SiO$_{2}$(101) (α-cristobalite, single SiOH: 4.9 nm⁻²), C atom (in C6H18N3O3Sn; bonded to 2 H, N and O) of the adsorbed product of the step O-Sn(NMe2)3* + O3 → O-Sn(NMe2)2(NMeCH2-OOOH)* (earlier: Sn(NMe2)4 binds at O-H and loses NMe2 as HNMe2), adsorbed at an areal density of 0.61/nm² by r2SCAN ΔSCF on r2SCAN+rVV10 geometries (remark: not checked against measurements; the product may have lower forms) → C 1s binding energy shift with respect to C bound to 3 H and one N in gas-phase TDMASn 2.18 eV, initial-state component of the C 1s chemical shift with respect to C with one N and 3 H neighbours in tetrakis(dimethylamido)tin(IV) vapour 2.89 eV, final-state (screening) part of the C 1s shift (relative to C bonded to 3 H and N in gaseous Sn(NMe2)4) -0.71 eV